Task: estimate the r2SCAN+D3(BJ)-ATM result for rhombohedral perovskite potassium metaniobate (+4.5% shear strain between [11-20] and [1-100]).
Answer: lowest optical phonon at the zone centre (negative if imaginary) 127.7 cm⁻¹, mean electronic relative permittivity 4.938 and long-wavelength refractive index (mean over directions) 2.222
Experiment gives unstrained KNbO3 (Amm2) an electronic permittivity of 4.69 and a refractive index of 2.33 (at 633 nm).